Simulation summary

BEEF-vdW run on CoPt3 (I4/mmm) (remark: doubtful: it includes the strain energy of another functional's geometry) finished: heat of formation = 0.0 eV atom⁻¹
r²SCAN run on MgScZnIn (F-43m) finished: mean atomic volume = 20 A^3/atom
HSE run on Cu2SiS2Se (Imm2), (010) facet, 22.0 Å slab finished: calculated band gap Eg = 1.4 eV
MS0 run on BaCa2Mg2In2 (R-3m), lead substituting for indium (Pb_In), 1 of 8 replaced (remark: doubtful: it includes the strain energy of another functional's geometry) finished: substitution energy = -0.6 eV
r²SCAN run on ZrTa2NbN4 (P4mm), (110) facet, 11.0 Å slab finished: mean NN distance = 2.146 Å, slab thickness between the outermost nuclei = 9.320 Å, shortest interatomic distance = 2.044 Å
HISS run on IrNi3 (P4/mmm), (110) surface, 7.3 Å film (remark: doubtful: the cells may be in different spin or electronic states, so their differences needn't come from the stated change) finished: D(E) averaged from about 0.2 eV below to about 0.2 eV above EF = 0.194 states/eV per atom, DOS spin polarization near EF = -6.00 %, highest spin moment of any atom = 1.196 Bohr magnetons
MACE-MPA-0 (machine-learned potential) run on Ti5Ru4Pd (P4/mmm), neutral palladium vacancy (V_Pd), supercell size: 40 atoms, reference: pure elements finished: formation energy = 2.1 eV
GAM run on Zn6S5Se (P31m), (10-10) facet, 17.2 Å slab finished: VBM depth below vacuum = 6.1 eV
HSE run on Sc5HfN6 (C2/m), (010) facet, 4.7 Å slab (remark: doubtful: it includes the strain energy of another functional's geometry) finished: surface energy γ = 3.2 J m-2
r²SCAN run on CeRh2Sn2 (P4/nmm) finished: total magnetic moment per atom = 0.2 μ_B/atom
DFT-LDA run on alpha-TiCl3 finished: total magnetic moment per atom = 0.2 μ_B/atom
GGA-PBEsol run on Y2Ni2Se (R-3m) finished: bulk modulus B0 = 94 GPa